[r2SCAN+rVV10] amorphous SiO2 with 4.1 OH/nm², reaction O-H* + Ru(tmm)(CO)3 → O-Ru(CO)3(tmm·H)* (Ru(tmm)(CO)3 = tricarbonyl(trimethylenemethane)ruthenium) at a full inhibitor layer of octylphosphonic acid (bound by OctPO3H2 + OH* → PC8H18O3* + H2O; 4.1 per nm²), less one molecule per cell,, 1.45 nm² surface unit cell (remark: an unconfirmed saddle; one patch of a glass that a learned potential made; the reference layer relaxed to a lower form; the slab has a lower form): H–C distance between the reacting atoms in the transition state = 1.29 angstrom, Ru–O distance between the reacting atoms in the transition state = 3.39 angstrom, O–H distance between the reacting atoms in the transition state = 1.42 angstrom, Ru–C distance between the reacting atoms in the transition state = 2.41 angstrom